First-principles data

## Ag3Te (space group Pm-3m)
AM05 results
remark: doubtful
mean density of states in a window of roughly ±0.4 eV centred on EF: 0.224 states/eV per atom

## ordered Hf1.5Zr0.5CSn (space group P3m1)
HISS results
calculated band gap Eg: 0.00 eV